Calculated properties

- Rh (Fm-3m), randomly placed Ta atoms on Rh sites, 2.9 per 100 lattice sites: PBEsol shortest distance from Ta to the nearest Ta 2.91 Å, shortest distance from Ta to the nearest Rh 2.57 Å, shortest distance from Rh to the nearest Rh 2.61 Å
- cubic AlRu (Pm-3m), Ta randomly substituted for Al, concentration 6% on the aluminum sublattice, 2.8 per 100 sites overall: PBEsol shortest distance from Ta to the nearest Ta 3.10 Å, shortest distance from Ta to the nearest Al 2.91 Å, shortest distance from Ta to the nearest Ru 2.57 Å, shortest distance from Al to the nearest Al 2.92 Å, shortest distance from Al to the nearest Ru 2.55 Å, shortest distance from Ru to the nearest Ru 2.92 Å